DFT results

With DD-PBE0 on HSE06 geometries, we obtain for the La_Zr–Hf_Zr center in monoclinic ZrO2 (charge 0, spin 1/2, about C1 symmetry, nucleus: Zr with 7 O at 2.04 to 2.25 Å, 3.19 Å from the atom with the most spin) (remark: a lower, rearranged state exists) a CQ(⁹¹Zr) of -22.0 MHz and a spin-up minus spin-down electron count in the atom's Voronoi cell of -0.004 electrons.
Calculations on the W_Hf–Sc_Hf center in ordered Hf0.5Zr0.5O2 [Pc] (polar orthorhombic phase, Hf and Zr in alternate (001) planes, charge 0, spin 1/2, about C1 symmetry, nucleus: Zr with 7 O at 2.03 to 2.25 Å, 3.47 Å from the atom with the most spin) with HSE06 (remark: not checked against measurements) yield a CQ(⁹¹Zr) of 21.6 MHz and an asymmetry parameter of the electric-field-gradient (EFG) tensor of 0.82.